Calculated properties

formula	symmetry	method	Ir–neighbour distance averaged over the 10 closest atoms [Å]
Pt₃IrSi₄	Cm	r2SCAN	2.648